DFT results

Formula  System  Functional  Remark  Average Born effective charge of Ce along the a axis [e]  Average Z*bb(Ce) [e]  Mean Born effective charge Z*cc of Ce [e]  Average Born effective charge of O along the a axis [e]  Average Z*bb(O) [e]  Mean Born effective charge Z*cc of O [e]
perovskite SrTiO3 with 1 Ce for Ti in 8 formula units  stress-free, space group R3, pseudocubic axes a ≤ b ≤ c  PBEsol on r2SCAN+rVV10 geometries  not checked against measurements  5.95  5.95  5.95  -2.89  -2.89  -2.89